monoclinic HfO₂ (P2₁/c, #14), (S_O–Nb_Hf) defect complex, charge 0, spin 1/2, on the O site with 3 Hf at a mean 2.08 Å, about C1 symmetry, nucleus: Hf with 6 O at 2.04 to 2.34 Å and 1 S at 2.38 Å, 4.41 Å from the atom with the most spin; HSE06; local spin population from Voronoi analysis 0.009 electrons; atomic s spin population ρs (PAW sphere) 0.001 electrons; p-orbital spin population in the atom's PAW sphere 0.001 electrons; d-projected spin magnetization within the atom's PAW sphere 0.006 electrons
4H-SiC, (Cl_C–Be_Si) defect complex, 4H polytype, charge 0, spin 1/2, on the hexagonal site of C and the quasi-cubic site of Si, about C1 symmetry, nucleus: Si with 3 C at 1.83 Å, 1 Cl at 2.50 Å and 3 Si at 2.63 to 2.65 Å, with the most spin; DD-PBE0 on HSE06 geometries; local spin population from Voronoi analysis 0.304 electrons
α-Al₂O₃, (Si_Al–Hf_Al) defect complex, charge -1, spin 1/2, about C3 symmetry, nucleus: Si with 3 O at 1.87 Å, part of the defect and with the most spin; r²SCAN on HSE06 geometries (remark: this charge is never the stable one); local spin population from Voronoi analysis 0.487 electrons